Computed values

amorphous Ga-Zn oxide (Ga:Zn = 2:1), Zn atom (neighbours O at 1.89, 1.94 and 1.98 Å; nearest metal Ga at 2.80 Å; 1.93 Å from the defect) at an O vacancy (charge +1; the missing O was bonded to 2 Ga and 1 Zn; nearest metals Zn at 1.9 Å, Ga at 2.1 Å, Ga at 2.3 Å, Ga at 3.5 Å and Zn at 3.8 Å); r²SCAN (remark: a learned potential made the glass; this form is never the stable one in HSE06); net s spin on the atom (in its PAW sphere) 0.028 electrons; net p spin on the atom (in its PAW sphere) 0.041 electrons; net d spin on the atom (in its PAW sphere) 0.020 electrons
low-density a-InGaZnO4 (ρ = 4.75 g/cm³), Zn atom (neighbours O at 1.81, 1.91 and 2.06 Å; nearest metal In at 2.82 Å; 4.38 Å from the defect) at an O vacancy holding one H (charge 0; as H on metal; the missing O was bonded to 2 In, 1 Ga and 1 Zn; nearest metals Zn at 2.0 Å, Ga at 2.2 Å, In at 2.6 Å, In at 2.9 Å and Ga at 3.2 Å); r²SCAN (remark: a learned potential made the glass; this form is never the stable one in HSE06); net s spin on the atom (in its PAW sphere) 0.003 electrons; net p spin on the atom (in its PAW sphere) 0.002 electrons; net d spin on the atom (in its PAW sphere) 0.000 electrons
amorphous In-Ga-Zn-O (In:Ga:Zn = 5:1:6), Zn atom (neighbours O at 1.98, 2.03, 2.08, 2.15 and 2.49 Å; nearest metal Zn at 2.91 Å; 3.92 Å from the defect) at an O vacancy (charge +1; the missing O was bonded to 1 In, 1 Ga and 2 Zn; nearest metals Ga at 1.6 Å, In at 2.1 Å, Zn at 2.2 Å, Zn at 2.9 Å and Zn at 2.9 Å); r²SCAN (remark: a learned potential made the glass; it may ionize in a larger cell; this form is never the stable one in HSE06); net s spin on the atom (in its PAW sphere) 0.004 electrons; net p spin on the atom (in its PAW sphere) 0.003 electrons; net d spin on the atom (in its PAW sphere) 0.003 electrons
Ga-Zn-O in the amorphous phase (Ga:Zn at. ratio 1:1), Zn atom (neighbours O at 1.96, 2.00, 2.01 and 2.01 Å; nearest metal Ga at 2.69 Å; 2.57 Å from the defect) at an O vacancy (charge +1; the missing O was bonded to 2 Ga and 1 Zn; nearest metals Ga at 1.7 Å, Ga at 1.9 Å, Zn at 2.6 Å, Zn at 2.8 Å and Ga at 3.3 Å); LAK on r²SCAN geometries (remark: a learned potential made the glass; it may ionize in a larger cell; this form is never the stable one in HSE06); net s spin on the atom (in its PAW sphere) 0.007 electrons; net p spin on the atom (in its PAW sphere) 0.005 electrons; net d spin on the atom (in its PAW sphere) 0.010 electrons
amorphous In-Ga-Zn-O (In:Ga:Zn = 2:1:2), In atom (neighbours O at 2.06, 2.15, 2.19, 2.19, 2.33 and 2.60 Å; nearest metal Ga at 3.02 Å; 4.52 Å from the defect) at an O vacancy (charge +1; the missing O was bonded to 3 In and 1 Ga; nearest metals Ga at 1.8 Å, In at 2.4 Å, In at 2.4 Å, In at 2.5 Å and Ga at 3.6 Å); HSE06 on r²SCAN geometries (remark: a learned potential made the glass; this form is never the stable one in HSE06); net s spin on the atom (in its PAW sphere) 0.003 electrons; net p spin on the atom (in its PAW sphere) 0.000 electrons; net d spin on the atom (in its PAW sphere) 0.000 electrons
amorphous In-Ga-Zn-O (In:Ga:Zn = 1:3:2), In atom (neighbours O at 2.04, 2.07, 2.11, 2.15 and 2.34 Å; nearest metal Ga at 3.25 Å; 5.06 Å from the defect) at an O vacancy (charge +1; the missing O was bonded to 1 In and 2 Zn; nearest metals In at 2.0 Å, Zn at 2.0 Å, Zn at 2.5 Å, In at 3.4 Å and In at 3.4 Å); r²SCAN (remark: a learned potential made the glass; this form is never the stable one in HSE06); net s spin on the atom (in its PAW sphere) 0.002 electrons; net p spin on the atom (in its PAW sphere) 0.000 electrons; net d spin on the atom (in its PAW sphere) 0.000 electrons
amorphous In-Ga-Zn-O (In:Ga:Zn = 1:3:6), Ga atom (neighbours O at 1.82, 1.83, 1.84 and 1.86 Å; nearest metal Zn at 2.91 Å; 2.6 Å from the defect) at interstitial H (charge 0; as H on metal; nearest metals Zn at 1.7 Å, In at 2.3 Å, Zn at 2.5 Å, Ga at 2.6 Å and Ga at 3.2 Å); HSE06 on r²SCAN geometries (remark: a learned potential made the glass; the structure isn't a minimum in HSE06; this form is never the stable one in HSE06); net s spin on the atom (in its PAW sphere) -0.001 electrons; net p spin on the atom (in its PAW sphere) -0.002 electrons; net d spin on the atom (in its PAW sphere) 0.000 electrons
Ga-Zn-O in the amorphous phase (Ga:Zn at. ratio 1:2), O atom (neighbours Zn at 1.83 Å (which has 3 O), Zn at 1.87 Å (4 O), Zn at 1.90 Å (3 O); 3.05 Å from the defect) at an O vacancy (charge +1; the missing O was bonded to 1 Ga and 3 Zn; nearest metals Zn at 1.6 Å, Zn at 1.9 Å, Zn at 2.2 Å, Ga at 3.2 Å and Zn at 3.2 Å); HSE06 on r²SCAN geometries (remark: a learned potential made the glass; this form is never the stable one in HSE06); net s spin on the atom (in its PAW sphere) 0.008 electrons; net p spin on the atom (in its PAW sphere) 0.052 electrons
amorphous In-Ga-Zn oxide (In:Ga:Zn = 1:2:1), Ga atom (neighbours O at 1.93, 1.94, 1.99 and 2.09 Å; nearest metal Zn at 2.90 Å; 1.97 Å from the defect) with the most spin in its sphere at an O vacancy (charge +1; the missing O was bonded to 1 In, 1 Ga and 1 Zn; nearest metals Ga at 2.0 Å, Zn at 2.0 Å, In at 2.9 Å, Ga at 3.1 Å and Ga at 3.2 Å); LAK on r²SCAN geometries (remark: a learned potential made the glass; this form is never the stable one in HSE06); net s spin on the atom (in its PAW sphere) 0.093 electrons; net p spin on the atom (in its PAW sphere) 0.096 electrons; net d spin on the atom (in its PAW sphere) 0.006 electrons
amorphous In-Ga-Zn oxide (In:Ga:Zn = 1:4:1), Ga atom (neighbours O at 1.80, 1.87, 1.88 and 2.01 Å; nearest metal Ga at 3.13 Å; 3.59 Å from the defect) at an O vacancy (charge +1; the missing O was bonded to 3 Ga; nearest metals Ga at 1.8 Å, Ga at 2.0 Å, Ga at 2.2 Å, Zn at 2.9 Å and Ga at 2.9 Å); HSE06 on r²SCAN geometries (remark: a learned potential made the glass; it may ionize in a larger cell; this form is never the stable one in HSE06); net s spin on the atom (in its PAW sphere) 0.006 electrons; net p spin on the atom (in its PAW sphere) 0.003 electrons; net d spin on the atom (in its PAW sphere) 0.000 electrons
amorphous In-Ga-Zn-O (In:Ga:Zn = 2:3:1), O atom (neighbours Ga at 1.86 Å (which has 4 O), In at 2.13 Å (6 O), In at 2.18 Å (5 O); 3.17 Å from the defect) at an O vacancy (charge +1; the missing O was bonded to 1 In, 2 Ga and 1 Zn; nearest metals Ga at 1.8 Å, Ga at 2.3 Å, In at 2.3 Å, Zn at 2.8 Å and Ga at 3.4 Å); LAK on r²SCAN geometries (remark: a learned potential made the glass; this form is never the stable one in HSE06); net s spin on the atom (in its PAW sphere) 0.003 electrons; net p spin on the atom (in its PAW sphere) 0.050 electrons
amorphous In-Ga-Zn-O (In:Ga:Zn = 1:1:2), Zn atom (neighbours O at 1.89, 1.92 and 1.97 Å; nearest metal Zn at 2.69 Å; 2.05 Å from the defect) at an O vacancy holding one H (charge 0; as H on metal; the missing O was bonded to 2 In and 2 Zn; nearest metals In at 1.9 Å, Zn at 2.0 Å, Zn at 2.2 Å, In at 2.7 Å and Zn at 3.5 Å); LAK on r²SCAN geometries (remark: a learned potential made the glass; this form is never the stable one in HSE06); net s spin on the atom (in its PAW sphere) -0.004 electrons; net p spin on the atom (in its PAW sphere) 0.006 electrons; net d spin on the atom (in its PAW sphere) 0.016 electrons
In-Zn-O in the amorphous phase (In:Zn at. ratio 1:5), Zn atom (neighbours O at 1.86, 1.94 and 1.98 Å; nearest metal Zn at 2.62 Å; 2.21 Å from the defect) at an O vacancy holding one H (charge 0; as H on metal; the missing O was bonded to 1 In and 2 Zn; nearest metals In at 1.7 Å, Zn at 2.2 Å, Zn at 2.5 Å, Zn at 2.6 Å and Zn at 3.1 Å); HSE06 on r²SCAN geometries (remark: a learned potential made the glass; this form is never the stable one in HSE06); net s spin on the atom (in its PAW sphere) 0.003 electrons; net p spin on the atom (in its PAW sphere) 0.022 electrons; net d spin on the atom (in its PAW sphere) 0.016 electrons
amorphous Ga-Zn oxide (Ga:Zn = 5:1), H atom (neighbours Ga at 1.59 Å (which has 3 O), Ga at 1.98 Å (3 O); nearest O at 2.44 and 2.67 Å) at an O vacancy holding one H (charge 0; as H on metal; the missing O was bonded to 3 Ga and 1 Zn; nearest metals Ga at 1.6 Å, Ga at 1.9 Å, Ga at 2.3 Å, Zn at 2.7 Å and Ga at 3.4 Å); HSE06 on r²SCAN geometries (remark: a learned potential made the glass; this form is never the stable one in HSE06); net s spin on the atom (in its PAW sphere) 0.017 electrons
amorphous In-Ga-Zn-O (In:Ga:Zn = 2:1:3), H atom (neighbours Zn at 1.75 Å (which has 3 O), In at 2.11 Å (5 O), Zn at 2.20 Å (4 O); nearest O at 2.74 and 2.93 Å) at an O vacancy holding one H (charge 0; as H on metal; the missing O was bonded to 1 In and 3 Zn; nearest metals Zn at 1.9 Å, Zn at 2.2 Å, In at 2.2 Å, Zn at 2.4 Å and Zn at 3.2 Å); HSE06 on r²SCAN geometries (remark: a learned potential made the glass; it may ionize in a larger cell; this form is never the stable one in HSE06); net s spin on the atom (in its PAW sphere) 0.003 electrons
In-Zn-O in the amorphous phase (In:Zn at. ratio 2:1), In atom (neighbours O at 2.09, 2.10, 2.17, 2.22, 2.23 and 2.62 Å; nearest metal Zn at 2.97 Å; 5.44 Å from the defect) at an O vacancy (charge +1; the missing O was bonded to 2 In and 2 Zn; nearest metals In at 1.8 Å, Zn at 2.3 Å, Zn at 2.6 Å, In at 2.6 Å and Zn at 3.3 Å); r²SCAN (remark: a learned potential made the glass; it may ionize in a larger cell; this form is never the stable one in HSE06); net s spin on the atom (in its PAW sphere) 0.002 electrons; net p spin on the atom (in its PAW sphere) 0.000 electrons; net d spin on the atom (in its PAW sphere) 0.000 electrons
amorphous In-Ga-Zn-O (In:Ga:Zn = 4:2:3), In atom (neighbours O at 2.07, 2.09, 2.13, 2.20 and 2.29 Å; H at 2.38 Å; nearest metal In at 2.92 Å; 2.38 Å from the defect) at interstitial H (charge 0; as H on metal; nearest metals Zn at 1.7 Å, In at 2.4 Å, Zn at 3.0 Å, In at 3.2 Å and Zn at 3.2 Å); LAK on r²SCAN geometries (remark: a learned potential made the glass; the structure isn't a minimum in HSE06; this form is never the stable one in HSE06); net s spin on the atom (in its PAW sphere) -0.004 electrons; net p spin on the atom (in its PAW sphere) 0.001 electrons; net d spin on the atom (in its PAW sphere) 0.007 electrons
In-Zn-O in the amorphous phase (In:Zn at. ratio 1:1), O atom (neighbours Zn at 1.98 Å (which has 5 O), Zn at 2.02 Å (4 O), Zn at 2.02 Å (4 O), In at 2.16 Å (5 O); 2.42 Å from the defect) at interstitial H (charge 0; as H on metal; nearest metals Zn at 1.7 Å, In at 2.1 Å, In at 2.4 Å, In at 3.0 Å and In at 3.3 Å); r²SCAN (remark: a learned potential made the glass; the structure isn't a minimum in HSE06; this form is never the stable one in HSE06); net s spin on the atom (in its PAW sphere) 0.004 electrons; net p spin on the atom (in its PAW sphere) 0.133 electrons
amorphous In-Ga-Zn-O (In:Ga:Zn = 5:1:3), In atom (neighbours O at 2.09, 2.13, 2.15, 2.24 and 2.25 Å; nearest metal Zn at 3.22 Å; 2.18 Å from the defect) at an O vacancy (charge +1; the missing O was bonded to 2 In and 2 Zn; nearest metals Zn at 1.7 Å, In at 2.1 Å, In at 2.2 Å, Zn at 2.9 Å and Zn at 3.4 Å); HSE06 on r²SCAN geometries (remark: a learned potential made the glass; the structure isn't a minimum in HSE06; it may ionize in a larger cell; this form is never the stable one in HSE06); net s spin on the atom (in its PAW sphere) 0.010 electrons; net p spin on the atom (in its PAW sphere) 0.011 electrons; net d spin on the atom (in its PAW sphere) 0.008 electrons
amorphous In-Ga-Zn oxide (In:Ga:Zn = 2:1:1), In atom (neighbours O at 2.06, 2.12, 2.16, 2.18 and 2.29 Å; nearest metal In at 3.07 Å; 2.04 Å from the defect) with the most spin in its sphere at an O vacancy (charge +1; the missing O was bonded to 3 In and 1 Zn; nearest metals In at 2.0 Å, Zn at 2.1 Å, In at 2.3 Å, In at 2.3 Å and In at 3.7 Å); r²SCAN (remark: a learned potential made the glass; it may ionize in a larger cell; this form is never the stable one in HSE06); net s spin on the atom (in its PAW sphere) 0.042 electrons; net p spin on the atom (in its PAW sphere) 0.029 electrons; net d spin on the atom (in its PAW sphere) 0.008 electrons
In-Ga-O in the amorphous phase (In:Ga at. ratio 1:2), In atom (neighbours O at 2.13, 2.15, 2.15, 2.18, 2.25 and 2.35 Å; nearest metal Ga at 3.07 Å; 4.85 Å from the defect) at an O vacancy (charge +1; the missing O was bonded to 2 In and 1 Ga; nearest metals Ga at 1.7 Å, In at 2.0 Å, In at 2.3 Å, Ga at 3.4 Å and Ga at 3.4 Å); HSE06 on r²SCAN geometries (remark: a learned potential made the glass; this form is never the stable one in HSE06); net s spin on the atom (in its PAW sphere) 0.004 electrons; net p spin on the atom (in its PAW sphere) 0.004 electrons; net d spin on the atom (in its PAW sphere) 0.002 electrons
Ga2O3 with an amorphous structure, Ga atom (neighbours O at 1.81, 1.87 and 1.89 Å; H at 1.61 Å; nearest metal Ga at 3.16 Å; 1.61 Å from the defect) at an O vacancy holding one H (charge 0; as H on metal; the missing O was bonded to 3 Ga; nearest metals Ga at 1.8 Å, Ga at 1.9 Å, Ga at 2.1 Å, Ga at 3.1 Å and Ga at 3.3 Å); r²SCAN (remark: a learned potential made the glass; this form is never the stable one in HSE06); net s spin on the atom (in its PAW sphere) 0.042 electrons; net p spin on the atom (in its PAW sphere) 0.050 electrons; net d spin on the atom (in its PAW sphere) 0.007 electrons
amorphous In-Ga-Zn oxide (In:Ga:Zn = 4:1:1), In atom (neighbours O at 2.08, 2.19, 2.20, 2.21 and 2.25 Å; nearest metal Zn at 3.01 Å; 5.06 Å from the defect) at an O vacancy (charge +1; the missing O was bonded to 2 In and 1 Ga; nearest metals In at 1.9 Å, In at 2.0 Å, Ga at 2.8 Å, In at 3.2 Å and In at 4.0 Å); LAK on r²SCAN geometries (remark: a learned potential made the glass; it may ionize in a larger cell; this form is never the stable one in HSE06); net s spin on the atom (in its PAW sphere) 0.003 electrons; net p spin on the atom (in its PAW sphere) 0.001 electrons; net d spin on the atom (in its PAW sphere) 0.000 electrons
amorphous In-Ga-Zn-O (In:Ga:Zn = 1:1:4), In atom (neighbours O at 2.13, 2.22, 2.22 and 2.25 Å; H at 1.95 Å; nearest metal Zn at 3.15 Å; 1.95 Å from the defect) at an O vacancy holding one H (charge 0; as H on metal; the missing O was bonded to 2 In and 2 Zn; nearest metals In at 1.9 Å, In at 2.2 Å, Zn at 2.3 Å, Zn at 2.5 Å and In at 3.5 Å); r²SCAN (remark: a learned potential made the glass; it may ionize in a larger cell; this form is never the stable one in HSE06); net s spin on the atom (in its PAW sphere) 0.033 electrons; net p spin on the atom (in its PAW sphere) 0.043 electrons; net d spin on the atom (in its PAW sphere) 0.008 electrons
In-Ga-O in the amorphous phase (In:Ga at. ratio 3:1), In atom (neighbours O at 2.07, 2.10, 2.13, 2.17, 2.19 and 2.37 Å; nearest metal Ga at 3.09 Å; 5.01 Å from the defect) at an O vacancy (charge +1; the missing O was bonded to 3 In and 1 Ga; nearest metals In at 2.1 Å, In at 2.1 Å, Ga at 2.4 Å, In at 2.6 Å and In at 3.6 Å); HSE06 on r²SCAN geometries (remark: a learned potential made the glass; it may ionize in a larger cell; this form is never the stable one in HSE06); net s spin on the atom (in its PAW sphere) 0.004 electrons; net p spin on the atom (in its PAW sphere) 0.003 electrons; net d spin on the atom (in its PAW sphere) 0.001 electrons